First-principles data

Cd substitutional at the W site of freestanding single-layer 2H-WSe₂; HSE06 (remark: the spin is unsure; such sites, shapes and spins missed their lab check); net spin moment (charge 0) 2 μB; net spin moment (charge -1) 3 μB; net spin moment (charge -2) 2 μB
(Li, Si)-codoped w-AlN with Li on 12.5% and Si on 25% of cation sites, zero pressure, one Al₃₀Si₁₂Li₆N₄₈ SQS; r2SCAN+rVV10; longitudinal sound speed along c at open circuit 10.92 km/s
vacancy-compensated Ti-doped rocksalt Al₀.₆₇Sc₀.₃₃N (Ti on 12.5% and vacancies on 4.17% of all cation sites), zero pressure, one Al₂₄Sc₁₆Ti₆N₄₈ SQS; r2SCAN+rVV10 (remark: not checked against measurements); lattice constant a 4.241 Å
reaction in which HO₂⁻ in water oxidizes the silicon–silicon bond of the Si model cluster SiH₂(OH)-SiH₂F, stepwise oxidation mechanism, 3 additional explicit waters, etchant concentration 1 mol/L; ωB97M-V/SMD//B3LYP-D4 (remark: this method missed its lab check); electronic energy of the reactant complex relative to the separated reactants -78.3 kJ/mol; electronic energy of the first transition state relative to the separated reactants (Si-O forms and 2 H transfers) -49.0 kJ/mol; electronic energy of the intermediate relative to the separated reactants (with the bond whole) -106.8 kJ/mol; electronic energy of the second transition state relative to the separated reactants (Si-O forms, Si-Si breaks, O-O breaks and 3 H transfers) -72.6 kJ/mol; electronic energy of the product complex relative to the separated reactants -677.9 kJ/mol